Calculated properties

Calculations on ordered K0.5Na0.5AlSb4 in P2_1/m, monoclinic with perturbation theory (r²SCAN) yield an electronic permittivity, as AMSET was given it of 12.3.